First-principles data

Ti2PtSi2 [P4/mbm], (100) surface, 6.2 Å film; DFT (r2SCAN); DOS near E_F (about ±0.2 eV): 0.598 states/eV per atom
CsK3Sc4Te8 [Imm2]; DFT (r2SCAN); formation energy from the elements: -1.48 eV per atom
Zr2O2TeS [Cm]; r²SCAN+D3(BJ) (remark: doubtful: the gap is so narrow that the bands may be inverted); hole effective mass m_h* harmonically averaged over directions: 0.377 m_e
In2GaP2Sb [Cm], (010) surface, 4.2 Å film; DFT-PBEsol; conduction band minimum below the vacuum level: 3.67 eV